First-principles data

Crystal; Method; Remark; Reaction barrier referenced to the separately adsorbed reactants [eV]
step from cyclo[C(CC)CCC(CH2)CHCH]* and O* (initial state) to cyclo[C(CC)CCC(CH)CHCH]* and OH* (final state) on the Ru(10-15) facet; r2SCAN+rVV10//rev-vdW-DF2; the same calculation in rev-vdW-DF2 missed its lab check; 2.10
the reaction MoBr4* + Al* → MoBr3* + AlBr* on Mo(110); rev-vdW-DF2; "this method missed its lab check; close to its periodic image, so may depend on the cell's size; a reactant or product has no intact minimum; further bonds break past the saddle"; 0.40